Computed values

Crystal  Symmetry  Case  Theory  Remark  Surface energy [J/m2]
tetragonal RuIr4Co3 (110)  P4/mmm, tetragonal  d_slab = 5.6 Å  PET-OMat-S (machine-learned potential)  -  2.82
trigonal NbW2 (10-10)  P-3m1, trigonal  d_slab = 11.7 Å  DFT-r2SCAN  -  3.51
tetragonal ScHf4Rh5 (110)  P4/mmm, tetragonal  d_slab = 6.9 Å  HISS  doubtful: it includes the strain energy of another functional's geometry  1.55
hexagonal YAgSn (10-10)  P63mc, hexagonal  d_slab = 8.1 Å  DFT-HSE06  doubtful: it includes the strain energy of another functional's geometry  1.31
cubic ZrRuNiIn (110)  F-43m, cubic  d_slab = 4.5 Å  DFT-PBEsol  -  1.60
tetragonal AuCu (101)  I41/amd, tetragonal  d_slab = 10.3 Å  rev-vdW-DF2  doubtful: it includes the strain energy of another functional's geometry  1.63
Rb2AgNbSe4  Fddd  (100) surface, 6.0 Å film  PET-OMat-S (machine-learned potential)  -  0.67
L12 TiPd3 (311)  -  d_slab = 5.8 Å  DFT-PBEsol  -  2.25
monoclinic CdZn3S2Se2 (010)  Cm, monoclinic  d_slab = 9.9 Å  PET-OMat-S (machine-learned potential)  -  0.32
tetragonal VPt7 (100)  I4/mmm, tetragonal  d_slab = 9.7 Å  DFT-PBEsol  -  2.37
rhombohedral AlB3N4 (11-20)  R3m, rhombohedral  d_slab = 4.0 Å  DFT-PBEsol  -  2.08
orthorhombic CuGe2P3 (100)  Imm2, orthorhombic  d_slab = 7.6 Å  DFT-r2SCAN  -  0.87
orthorhombic TiSi2C3 (010)  Imm2, orthorhombic  d_slab = 9.6 Å  optB86b-vdW  doubtful: it includes the strain energy of another functional's geometry  2.57
tetragonal CdHgS2 (110)  I-42d, tetragonal  d_slab = 8.3 Å  Stillinger-Weber (force field)  -  0.79
tetragonal BeTl2GeTe4 (001)  I-42m, tetragonal  d_slab = 16.4 Å  DFT-HSE06  -  0.46
hexagonal Ti2Si (10-10)  P-62m, hexagonal  d_slab = 5.9 Å  GAM  doubtful: it includes the strain energy of another functional's geometry  2.88
monoclinic Lu5Ir2 (110)  C2/c, monoclinic  d_slab = 11.6 Å  DFT-HSE06  doubtful: it includes the strain energy of another functional's geometry  1.30
tetragonal CaCuAs (110)  I41md, tetragonal  d_slab = 7.2 Å  r2SCAN+D3(BJ)-ATM+SOC  doubtful: it includes the strain energy of another functional's geometry  1.01
rhombohedral K2Na2HgAs2 (11-20)  R-3m, rhombohedral  d_slab = 10.6 Å  BLYP  doubtful: it includes the strain energy of another functional's geometry  0.26
cubic LaYCu2 (110)  Fm-3m, cubic  d_slab = 7.5 Å  PET-OMat-S (machine-learned potential)  -  0.82
hexagonal NiIn6Bi2 (10-10)  P-62m, hexagonal  d_slab = 6.9 Å  DFT-PBEsol  -  0.41
tetragonal La4YSe5 (001)  I4/m, tetragonal  d_slab = 9.0 Å  DFT (LDA)  doubtful: it includes the strain energy of another functional's geometry  0.65
NbCo  P63/mmc  (10-10) surface, 4.3 Å film  SevenNet-l3i5 (machine-learned potential)  -  2.17
monoclinic Pd2AsTe (010)  P21/c, monoclinic  d_slab = 9.7 Å  DFT-PBEsol  -  0.83
monoclinic Sc6Se2S3 (010)  C2/m, monoclinic  d_slab = 16.4 Å  DFT-HSE06  doubtful: it includes the strain energy of another functional's geometry  0.98
tetragonal W2RuPt (100)  I4/mmm, tetragonal  d_slab = 7.8 Å  DFT-PBEsol  -  3.56
orthorhombic AgF2 (010)  Pbcn, orthorhombic  d_slab = 10.6 Å  DFT-PBEsol  -  0.78
antifluorite Li2S  Fm-3m  (110) surface, 12.0 Å film  MACE-MPA-0 (machine-learned potential)  -  0.49
tetragonal YTaO4 (110)  I41md, tetragonal  d_slab = 9.8 Å  DFT-r2SCAN  -  0.97
rhombohedral MgHg4Te5 (010)  R3m, rhombohedral  d_slab = 9.2 Å  DFT-r2SCAN  -  0.18
tetragonal Sr4PbS5 (100)  I4/mmm, tetragonal  d_slab = 8.4 Å  DFT-HSE06  -  0.73
orthorhombic UReB4 (010)  Cmmm, orthorhombic  d_slab = 13.9 Å  DFT-r2SCAN  -  2.79